Na2Mn3Cl8 [R-3m], O_Cl (3-fold site), 1-in-16 replacement by DFT-r2SCAN → net spin moment of the cell 29 μB, largest spin moment on one atom 4.525 μB